According to r²SCAN, the (0001) face of C5 Hf8 N3 (R-3m) (outermost layer half a plane of Hf, subsurface 4 C) has a vacuum work function of 3.3 eV.

According to r²SCAN, the (101) face of BaPdPtSn2 intermetallic (P4/nmm) (outermost layer 2 Ba, subsurface PdSn) has a vacuum work function of 1.9 eV.

According to r²SCAN, the (100) face of Ge1 Sc4 Se3 (I4/mmm) (outermost layer Ge1 Sc4 Se3, subsurface Ge1 Sc4 Se3) has a vacuum work function of 3.2 eV.

At the r²SCAN level, the (11-20) face of samarium manganese phosphide (Sm2Mn12P7) (P-6) (outermost layer Mn, subsurface P and 2 Mn) shows a vacuum work function of 3.8 eV.